## beta-silicon nitride, Cᵢ defect, q = -1, point group Cs
r2SCAN meta-GGA results
C–N bond length at the defect: 1.479 Å
total spin magnetic moment: 1 μB

## wurtzite gallium nitride, Re(Ga) defect, total magnetic moment 1 μB for q = +1 and 0 μB for q = 0
DD-r2SCAN results
remark: such values missed their lab check
vertical emission energy for radiative electron capture at charge state +1: 0.06 eV
vertical photoionization energy for electron emission from charge state 0: 1.10 eV
classical (Franck-Condon) emission energy for radiative hole capture at charge 0: 2.59 eV
vertical optical ionization energy, hole to the valence band, initial charge state +1: 3.63 eV

## bare TiN(100), reaction Ru(EtCp)2 → C14H17Ru* + H* (by C-H scission, on the surface's metal atoms; Ru(EtCp)2 = bis(ethylcyclopentadienyl)ruthenium) at a full inhibitor layer of trimethoxy(propyl)silane (bound by Si(nPr)(OMe)3 → SiC5H13O2* + CH3O*; 1.7 per nm²), 1.78 nm² cell, gas at 10 Pa
transition-state theory on optB88-vdW//r2SCAN+rVV10 results
remark: not checked against measurements; assumes that the H is carried off; from a constrained structure, not a true saddle; its electronic state is in doubt; other bonds change too; with estimated vibrations
log10 of the site-normalized net reaction rate in s⁻¹ at 150 °C, with competing channels neglected: -17.2
log10 of the site-normalized net reaction rate in s⁻¹ at 250 °C, with competing channels neglected: -14.1
log10 of the site-normalized net reaction rate in s⁻¹ at 350 °C, with competing channels neglected: -12.0

## disilicon dinitride oxide [Cmc2₁, orthorhombic], Hᵢ-F(O) pair, charge -1, spin 1/2, about Cs symmetry, nucleus: O with 2 Si at 1.62 Å, 3.32 Å from the atom with the most spin
PBEsol on HSE06 geometries results
remark: this charge is never the stable one
¹⁷O A_iso: -5.85 MHz
A_dip(¹⁷O) (A∥ = A_iso + 2A_dip): -1.84 MHz
oxygen-17 quadrupole coupling constant (QCC): -4.94 MHz
site spin magnetisation (Voronoi-cell integration): 0.028 electrons

## W(110) (clean surface), tetrakis(dimethylamido)hafnium adsorbed on a full inhibitor layer of 2,2,6,6-tetramethyl-3,5-heptanedione (enol) (bound by Hthd → C11H19O2* + ½ H2; 1.3 per nm²), less one molecule per cell,, 1.48 nm² supercell, gas pressure 10 Pa
transition-state theory on r2SCAN+rVV10 results
remark: not checked against measurements; with estimated vibrations
log10 of the equilibrium fractional coverage of the molecular (non-dissociated) precursor state at 250 °C, ignoring its reactions: 0.0

## gaseous Ru(NMe2)⁻, triplet, anion of: (dimethylamido)ruthenium
B2GP-PLYP-D3(BJ)//ωB97X-D3(BJ) results
remark: the singlet is spin-contaminated, so the true gap is probably about twice this
relative electronic energy of the singlet (triplet = 0): 0.45 eV

## the aqueous cleavage of the B-O bond of B(OH)2-OSi(OH)3 (a cluster model of borosilicate glass) by F⁻, 3 further explicit waters, etchant at 1 mol/L, associative path
ωB97M-V/SMD//B3LYP-D4 results
remark: this method missed its lab check
gas-phase electronic contribution to the activation free energy at 25 °C: 22.8 kJ/mol
continuum solvation contribution to the Gibbs energy of activation at 25 °C: 46.5 kJ/mol
ZPE contribution to ΔG‡ at 25 °C: -4.9 kJ/mol
ΔH‡_thermal (25 °C, excl. ZPE): 0.6 kJ/mol
entropic barrier −TΔS‡ at 25 °C: -1.5 kJ/mol

## rutile tin dioxide, Ga(Sn) defect, under the most favourable growth conditions for the dopant, Δμ_Ga = -3.57 eV and Δμ_Sn = -3.41 eV relative to the elemental phases
r2SCAN with HSE06 band edges results
remark: not checked against measurements
energy of formation for net charge +1 with the electron chemical potential at the VBM: 2.16 eV
energy of formation for net charge -1 with the electron chemical potential at the VBM: 3.13 eV
formation energy ΔE_f with the Fermi level at the center of the bandgap: 1.71 eV

## two-atom system of uncharged Al and Kr in free space, lowest state found, referenced to the free atoms
scalar-relativistic LDA results
remark: not checked against measurements
interaction potential at an internuclear distance of 3 Å: -0.102 eV
interaction potential at an internuclear distance of 3.25 Å: -0.118 eV

## CH3COOH adsorbed on clean InP(110), not dissociated, surface concentration 0.68E14 cm-2
r2SCAN+rVV10 results
remark: this method missed its lab check
energy of adsorption, negative when adsorption is favorable: -1.14 eV

## carbon-depositing step CHC* → CH* + C* on mixed aluminum/nickel-terminated NiAl(110)
harmonic transition-state theory on r2SCAN+rVV10//rev-vdW-DF2 results
remark: the same calculation in rev-vdW-DF2 missed its lab check on barriers; the saddle has no imaginary mode on a rigid slab
log₁₀ of the forward rate constant k_f (s⁻¹) at 200 °C: -3.3
log₁₀ of the forward rate constant k_f (s⁻¹) at 300 °C: -0.5
log₁₀ of the forward rate constant k_f (s⁻¹) at 400 °C: 1.5
common logarithm of the rate constant of the back reaction in s⁻¹ per site, at 300 °C and unit coverages: 2.0

## gas-phase reaction SnMe4 + H2O → SnMe3(OH) + CH4
r2SCAN-D4//PBE0-D3(BJ) results
remark: not checked against measurements; the barrier from the reactants' complex may be much higher
enthalpy of activation at 298 K (one step, relative to separated reactants): 117.8 kJ/mol

## F on O's site in amorphous In-Ga-Zn oxide (In:Ga:Zn = 2:3:1), at an O site originally bonded to Ga at 1.95 Å, Ga at 2.12 Å, In at 2.13 Å, In at 2.30 Å
HSE06 (relaxed in HSE06) results
remark: a learned potential made the glass; not checked against measurements; one site in one model
reaction energy for filling the oxygen vacancy with ½F₂ (charge state 0 → +1, Fermi level at the CBM, negative if favorable): -4.49 eV
reaction energy for filling the oxygen vacancy with ½F₂ (charge state +2 → +1, Fermi level at the CBM, negative if favorable): -4.90 eV

## the reaction RhF6(g) + 2 (CH3)2NNH2(g) → Rh(s) + 2 CH3NCH2(g) + N2(g) + 6 HF(g)
rev-vdW-DF2 results
remark: this method missed its lab check, putting depositions too far uphill
reaction energy without zero-point or thermal corrections: -6.18 eV
Gibbs free energy of reaction at 200 °C and 1 bar partial pressure of each gas: -10.85 eV
Gibbs free energy of reaction at 300 °C and 1 bar partial pressure of each gas: -11.73 eV
Gibbs free energy of reaction at 400 °C and 1 bar partial pressure of each gas: -12.61 eV

## the reaction Cu(acac)2(g) + 4 Al(C2H5)3(g) → CuAl2(s) + 2 Al(C2H5)2(acac)(g) + 8 C2H4(g) + 4 H2(g), acac: acetylacetonate
optB88-vdW//rev-vdW-DF2 results
remark: this method missed its lab check, putting depositions too far uphill
reaction energy without zero-point or thermal corrections: 1.39 eV
Gibbs free energy of reaction at 200 °C and 1 bar partial pressure of each gas: -4.94 eV
Gibbs free energy of reaction at 300 °C and 1 bar partial pressure of each gas: -6.03 eV
Gibbs free energy of reaction at 400 °C and 1 bar partial pressure of each gas: -7.12 eV

## aluminum arsenide [F4̄3m, cubic], H interstitial at the (111) ISF, charge state +1
r2SCAN meta-GGA results
remark: not checked against measurements
minimum segregation energy over sites in the planar fault, for the side of the polar fault on which the defect has the lower energy, negative if bound to the fault: -0.040 eV

## an O vacancy near the interface of amorphous HfO2 on amorphous InGaZnO4, 1.1 Å into the amorphous HfO2 from interface 1
TASK results
remark: one site in one model; shallow levels aren't counted; a nearby site is lower; a lower state of another sort isn't counted; a lower structure may be missing
stable charge state q for any E_F in the a-InGaZnO₄ gap: 2 e

## the reaction Ti(CH3CH(CH3)O)(CH3C(CH3)O)* → Ti(CH3CH(CH3)O)* + CH3C(CH3)O* on Si-terminated C54-TiSi2(111)
rev-vdW-DF2 results
remark: the barrier may be too low, as DFT didn't follow the whole path
Ti-O bond length in the transition state (breaking bond): 2.54 Å
magnitude of the imaginary frequency at the transition state in the rigid-slab approximation: 61 cm^-1
q_ads(TS), net Bader charge: 0.76 e
ZPE correction to E_a,fwd: -0.03 eV

## monoclinic hafnium oxide, Mg(Hf) defect
r2SCAN with HSE06 band edges results
remark: a further charge may be stable
highest stable defect charge state: 0.00 e
lowest stable net charge: -2 e

## Ba-substituted perovskite SrTiO₃ (4 Ba on Sr sites per 8 formula units), one quasi-random cell, (001) film at +1% biaxial strain, space group Ama2, pseudocubic axes a ≤ b, single domain at 0 K and fixed strain
DFT (PBEsol) results
remark: the same calculation in r2SCAN+rVV10 missed its lab check; for one orientation of the dopants; the cell is polar, so this may be a frozen ferroelectric's response; omits the quantum motion that keeps real SrTiO3 non-polar
smallest principal component of the static permittivity tensor: 41.0
median eigenvalue of the static permittivity tensor ε_s: 74.9
maximum principal static relative permittivity: 317

## elementary step CH₃C(O)₂CHC(CH₃)O* + O* → CH₃C(O)₂CHC(CH₂)O* + OH* on Ru(101̄1)
RPBE//rev-vdW-DF2 results
remark: the barrier may be too low, as DFT didn't follow the whole path
reaction barrier referenced to the separately adsorbed reactants: 1.32 eV

## otherwise H-terminated Si(001)-2×1, band of the scissor of BH2 bonded to two Si (one mode per cell) at the reacting site after the step B2H6(g) → BH3* + BH3(g) (at the two atoms of one dimer (bare Si and bare Si)), cell area 2.4 nm²
r2SCAN+rVV10 results
remark: the product may have lower forms
wave number (harmonic): 1059 cm^-1
harmonic frequency ω of the deuterated analog (D for H): 791 cm^-1

## wurtzite GaN alloyed with Sc at 50% of the cation sites, cell and ions relaxed to zero stress, one Ga₂₄Sc₂₄N₄₈ SQS cell, single ferroelectric domain
r2SCAN meta-GGA results
remark: not checked against measurements
elastic stiffness constant C11: 264 GPa
elastic stiffness constant C12: 145 GPa
elastic stiffness constant C13: 127 GPa
elastic stiffness constant C33: 157 GPa
elastic stiffness constant C44: 82 GPa

## the reaction NH3* → NH2* + H* on Mo/N-terminated β-Mo2N(001)
rev-vdW-DF2 results
remark: this method missed its lab check
saddle-point energy with respect to the gaseous reactant: -0.17 eV